First-principles data

| Formula | Space group | Functional | Result |
|---|---|---|---|
| triclinic C₇H₇IN₂O₃ | P-1, triclinic | r²SCAN+rVV10 | nitrogen 2p occupation number per atom 2.9; N 2p-band center vs. VBM (occupied states) -6.92 eV; iodine 5p occupation number per atom 4.9; I 5p-band center vs. VBM (occupied states) -2.32 eV |
| monoclinic CoMnSe₄ | P2/m, monoclinic | r²SCAN+rVV10 | cobalt 3d occupation number per atom 7.7; centroid of the occupied Co 3d PDOS (E_F = 0) -1.72 eV; manganese 3d occupation number per atom 5.4; centroid of the occupied Mn 3d PDOS (E_F = 0) -3.31 eV; selenium 4p occupation number per atom 4.4; centroid of the occupied Se 4p PDOS (E_F = 0) -3.25 eV |
| YBiWO6 | P-31c | r²SCAN | tungsten 5d occupation number per atom 3.0; W 5d-band center vs. VBM (occupied states) -5.12 eV; oxygen 2p occupation number per atom 4.9; O 2p-band center vs. VBM (occupied states) -3.18 eV |
| monoclinic BiAlTe₃ | P2₁/m, monoclinic | r²SCAN+rVV10 | bismuth 6s occupation number per atom 2.0; Bi 6s-band center vs. VBM (occupied states) -10.90 eV; bismuth 6p occupation number per atom 2.6; aluminum 3p occupation number per atom 1.8; tellurium 5s occupation number per atom 1.8; Te 5s-band center vs. VBM (occupied states) -11.01 eV |
| NbAu2 | P6/mmm | r²SCAN | niobium 4d occupation number per atom 4.4; centroid of the occupied Nb 4d PDOS (E_F = 0) -2.53 eV; gold 5d occupation number per atom 9.6; centroid of the occupied Au 5d PDOS (E_F = 0) -5.40 eV |
| tetragonal Ce₂Ni₃CuSi₄ | P-4m2, tetragonal | r²SCAN | cerium 5d occupation number per atom 2.6; centroid of the occupied Ce 5d PDOS (E_F = 0) -2.93 eV; cerium 4f occupation number per atom 1.0; centroid of the occupied Ce 4f PDOS (E_F = 0) -0.69 eV; nickel 3d occupation number per atom 8.8; centroid of the occupied Ni 3d PDOS (E_F = 0) -2.39 eV |
| columbite-type MgV₂O₆ | Pbcn, orthorhombic | r²SCAN | vanadium 3d occupation number per atom 2.8; V 3d-band center vs. VBM (occupied states) -3.47 eV; oxygen 2p occupation number per atom 4.9; O 2p-band center vs. VBM (occupied states) -2.53 eV |
| triclinic C₉H₂₁CuIN₃ | P-1, triclinic | r²SCAN+rVV10 | carbon 2p occupation number per atom 2.9; C 2p-band center vs. VBM (occupied states) -6.38 eV; iodine 5p occupation number per atom 5.5; I 5p-band center vs. VBM (occupied states) -2.77 eV |
| La4Ni3Sn8 | Pmm2 | r²SCAN | tin 5s occupation number per atom 1.4; centroid of the occupied Sn 5s PDOS (E_F = 0) -7.50 eV; tin 5p occupation number per atom 2.7; centroid of the occupied Sn 5p PDOS (E_F = 0) -2.62 eV |
| tetragonal Cs₂RbIrO₄ | I-4m2, tetragonal | r²SCAN | oxygen 2p occupation number per atom 5.0; O 2p-band center vs. VBM (occupied states) -2.78 eV |
| trigonal LuFePoO₆ | P-31c, trigonal | r²SCAN+U | polonium 6p occupation number per atom 1.3; Po 6p-band center vs. VBM (occupied states) -4.86 eV; oxygen 2p occupation number per atom 5.0; O 2p-band center vs. VBM (occupied states) -2.33 eV |
| orthorhombic Ba₂ZnAlF₉ | Pnma, orthorhombic | r²SCAN | barium 5p occupation number per atom 5.9; Ba 5p-band center vs. VBM (occupied states) -9.12 eV; zinc 3d occupation number per atom 10; Zn 3d-band center vs. VBM (occupied states) -2.61 eV; aluminum 3p occupation number per atom 0.5; Al 3p-band center vs. VBM (occupied states) -3.82 eV |
| rhombohedral C₈H₁₈F₆O₆P₂S₂ | R-3m, rhombohedral | r²SCAN+rVV10 | carbon 2p occupation number per atom 3.0; C 2p-band center vs. VBM (occupied states) -4.57 eV; hydrogen 1s occupation number per atom 0.6; H 1s-band center vs. VBM (occupied states) -4.50 eV; phosphorus 3p occupation number per atom 2.1; P 3p-band center vs. VBM (occupied states) -4.17 eV |
| orthorhombic ordered Ta₀.₅Nb₀.₅Pt | Cmmm, orthorhombic | r²SCAN | tantalum 5d occupation number per atom 4.0; centroid of the occupied Ta 5d PDOS (E_F = 0) -2.76 eV; niobium 4d occupation number per atom 4.3; centroid of the occupied Nb 4d PDOS (E_F = 0) -2.64 eV; platinum 5d occupation number per atom 8.8; centroid of the occupied Pt 5d PDOS (E_F = 0) -4.34 eV |
| Pd2SnGe | P21/c | r²SCAN | palladium 4d occupation number per atom 9.3; centroid of the occupied Pd 4d PDOS (E_F = 0) -3.86 eV; tin 5s occupation number per atom 1.5; centroid of the occupied Sn 5s PDOS (E_F = 0) -7.67 eV; tin 5p occupation number per atom 2.5; centroid of the occupied Sn 5p PDOS (E_F = 0) -3.70 eV |
| Ca2CoPt4Ge3 | P-4m2 | r²SCAN | cobalt 3d occupation number per atom 7.7; centroid of the occupied Co 3d PDOS (E_F = 0) -2.77 eV; platinum 5d occupation number per atom 9.1; centroid of the occupied Pt 5d PDOS (E_F = 0) -4.00 eV; germanium 4s occupation number per atom 1.5; centroid of the occupied Ge 4s PDOS (E_F = 0) -9.38 eV |
| TaRhPt3 | C2/c | r²SCAN | tantalum 5d occupation number per atom 3.8; centroid of the occupied Ta 5d PDOS (E_F = 0) -3.56 eV; rhodium 4d occupation number per atom 8.3; centroid of the occupied Rh 4d PDOS (E_F = 0) -2.76 eV; platinum 5d occupation number per atom 8.9; centroid of the occupied Pt 5d PDOS (E_F = 0) -3.83 eV |
| monoclinic Sr₂Ta₂O₇ | C2/m, monoclinic | r²SCAN | tantalum 5d occupation number per atom 2.4; Ta 5d-band center vs. VBM (occupied states) -2.72 eV; oxygen 2p occupation number per atom 5.0; O 2p-band center vs. VBM (occupied states) -1.56 eV |
| monoclinic SrFeF₅ | P2₁/c, monoclinic | r²SCAN+U | iron 3d occupation number per atom 5.5; Fe 3d-band center vs. VBM (occupied states) -4.90 eV; fluorine 2p occupation number per atom 5.7; F 2p-band center vs. VBM (occupied states) -1.97 eV |
| tetragonal SrCo₂Ga₂B | P4/mmm, tetragonal | r²SCAN | cobalt 3d occupation number per atom 7.9; centroid of the occupied Co 3d PDOS (E_F = 0) -1.93 eV; gallium 4s occupation number per atom 1.3; centroid of the occupied Ga 4s PDOS (E_F = 0) -6.35 eV; gallium 4p occupation number per atom 2.4; centroid of the occupied Ga 4p PDOS (E_F = 0) -2.59 eV |
| cubic Hf₂RuRh | Fm-3m, cubic | r²SCAN | hafnium 5d occupation number per atom 2.8; centroid of the occupied Hf 5d PDOS (E_F = 0) -3.36 eV; ruthenium 4d occupation number per atom 7.4; centroid of the occupied Ru 4d PDOS (E_F = 0) -3.04 eV; rhodium 4d occupation number per atom 8.3; centroid of the occupied Rh 4d PDOS (E_F = 0) -3.60 eV |
| triclinic C₇H₈O₂S | P-1, triclinic | r²SCAN+rVV10 | sulfur 3p occupation number per atom 3.7; S 3p-band center vs. VBM (occupied states) -3.51 eV |
| ThTa2O7 | C2/m | r²SCAN | oxygen 2p occupation number per atom 4.8; O 2p-band center vs. VBM (occupied states) -2.49 eV |
| rhombohedral BaZr(BO₃)₂ | R-3c, rhombohedral | r²SCAN | oxygen 2p occupation number per atom 5.0; O 2p-band center vs. VBM (occupied states) -2.68 eV |
| tetragonal UPt₂Si₂ | P4/nmm, tetragonal | r²SCAN | uranium 6d occupation number per atom 2.7; centroid of the occupied U 6d PDOS (E_F = 0) -3.42 eV; uranium 5f occupation number per atom 3.0; centroid of the occupied U 5f PDOS (E_F = 0) -0.72 eV; platinum 5d occupation number per atom 8.9; centroid of the occupied Pt 5d PDOS (E_F = 0) -4.57 eV |
| triclinic C₃₆H₂₄Cl₄N₂O₈ | P-1, triclinic | r²SCAN+rVV10 | nitrogen 2p occupation number per atom 3.5; N 2p-band center vs. VBM (occupied states) -6.73 eV; chlorine 3p occupation number per atom 5.0; Cl 3p-band center vs. VBM (occupied states) -3.30 eV |
| hexagonal Ba₃InB₉O₁₈ | P6₃/m, hexagonal | r²SCAN | boron 2p occupation number per atom 1.1; B 2p-band center vs. VBM (occupied states) -4.88 eV; oxygen 2p occupation number per atom 5.0; O 2p-band center vs. VBM (occupied states) -2.80 eV |
| trigonal LaPdPt₂Al₂ | P-3m1, trigonal | r²SCAN | lanthanum 5d occupation number per atom 2.0; centroid of the occupied La 5d PDOS (E_F = 0) -2.48 eV; lanthanum 4f occupation number per atom 0.2; centroid of the occupied La 4f PDOS (E_F = 0) -1.95 eV; palladium 4d occupation number per atom 9.3; centroid of the occupied Pd 4d PDOS (E_F = 0) -3.42 eV |
| monoclinic Sc₇Ru₃ | C2/m, monoclinic | r²SCAN | scandium 3d occupation number per atom 1.8; centroid of the occupied Sc 3d PDOS (E_F = 0) -1.61 eV; ruthenium 4d occupation number per atom 7.6; centroid of the occupied Ru 4d PDOS (E_F = 0) -2.00 eV |
| Cu4Zn4Al | I4/mmm | r²SCAN | copper 3d occupation number per atom 9.8; centroid of the occupied Cu 3d PDOS (E_F = 0) -3.45 eV; zinc 3d occupation number per atom 10; centroid of the occupied Zn 3d PDOS (E_F = 0) -8.03 eV; aluminum 3p occupation number per atom 3.4; centroid of the occupied Al 3p PDOS (E_F = 0) -4.31 eV |
| Ac2AuIrO8 | P-1 | r²SCAN | iridium 5d occupation number per atom 5.9; Ir 5d-band center vs. VBM (occupied states) -5.56 eV; oxygen 2p occupation number per atom 4.7; O 2p-band center vs. VBM (occupied states) -2.89 eV |
| monoclinic KLiNpBr₅ | C2/c, monoclinic | r²SCAN+U | potassium 3p occupation number per atom 6.0; K 3p-band center vs. VBM (occupied states) -13.24 eV; neptunium 6d occupation number per atom 1.7; neptunium 5f occupation number per atom 4.2; Np 5f-band center vs. VBM (occupied states) -0.43 eV; bromine 4p occupation number per atom 5.5 |